{"compound": "CH₃N(CH₂)CHCH on the Co/Si-terminated (110) surface of CoSi₂", "method": "RPBE//rev-vdW-DF2", "remark": "the same calculation in rev-vdW-DF2 missed its lab check", "E_f [CH₄(g)/NH₃(g)/H₂(g) reference] [eV]": 5.50}
{"compound": "interstitial H near the HfO₂–InAs(001) interface (In-terminated InAs)", "system": "1.8 Å into the InAs from interface 1, the upper cation-terminated (001) face of InAs against HfO2, bonded to 1 O at charge +1, bonded to 1 In at charge -1, Fermi level at the VBM of InAs, against H2 molecules", "method": "HSE06", "remark": "one site in one model; not checked against measurements", "formation energy for a defect charge of 0 [eV]": 1.45, "formation energy for a defect charge of -1 [eV]": 1.82}
{"compound": "Ni(CH2CHCH2)Cp adsorbed on Si-terminated NiSi2(111) precovered with 15.6 Ni per nm²", "system": "cell cross-section 1.15 nm^2", "method": "optB88-vdW//rev-vdW-DF2", "remark": "the same calculation in rev-vdW-DF2 missed its lab check on clean surfaces", "E_f vs. gas-phase Ni(CH2CHCH2)Cp [eV]": -2.30}
{"compound": "near-interface V_O in a Hf₀.₅Zr₀.₅O₂/SiO₂/Si(001) heterostructure", "system": "1.3 Å into the amorphous SiO2 from interface 4, the lower (001) face of Si against SiO2, at a site bonded to 2 Si, Fermi level at the VBM of Si, against O2 molecules", "method": "HISS", "remark": "one site in one model; not checked against measurements", "formation energy for a defect charge of +2 [eV]": 6.45, "formation energy for a defect charge of +1 [eV]": 6.73, "formation energy for a defect charge of 0 [eV]": 6.03}
{"compound": "CH2OH adsorbed on Ir(111) precovered with 7.8 CO per nm²", "system": "1.03 nm² cell", "method": "rev-vdW-DF2", "remark": "this method missed its lab check on clean surfaces; the layer rearranges into a higher form than its reference, and a lower one may exist", "E_f [CH₄(g)/H₂O(g)/H₂(g) reference] [eV]": 1.16, "ΔΔE_ads vs. clean surface (positive = weaker binding) [eV]": 0.42}
{"compound": "Si on Hf's site near the interface of monoclinic HfO2(001) on amorphous SiO2", "system": "0.4 Å into the monoclinic HfO2 from interface 2, at a site bonded to 7 O, Fermi level at the VBM of monoclinic HfO2, against Si and hcp Hf", "method": "HISS", "remark": "one site in one model; includes a wider rearrangement of the stack; not converged with the cell's size; a hybrid's energy for a metal is a doubtful reference; not checked against measurements", "formation energy for a defect charge of -2 [eV]": 14.98}
{"compound": "PH adsorbed on Al/Cu-terminated θ-CuAl2(101)", "method": "rev-vdW-DF2", "remark": "this method missed its lab check", "formation energy (reference species: PH₃(g), H₂(g)) [eV]": -0.75}
{"compound": "atomic H adsorbed on Al-terminated Al3Ti(110) precovered with 10.0 Cl per nm²", "system": "1.4 nm² cell", "method": "r²SCAN+rVV10//rev-vdW-DF2", "remark": "the same calculation in rev-vdW-DF2 missed its lab check on clean surfaces; the surface itself rearranges; an adsorbed state may be short-lived; the layer has a lower arrangement that the search missed; may include a further rebuilding of the surface", "formation energy with H₂(g) as the reference state [eV]": -0.52, "ΔΔE_ads vs. clean surface (positive = weaker binding) [eV]": -0.33}